According to PBEsol, ordered Cs2NaP0.5As0.5 [P-6m2, no. 187] has an enthalpy of formation of -0.3 eV atom⁻¹.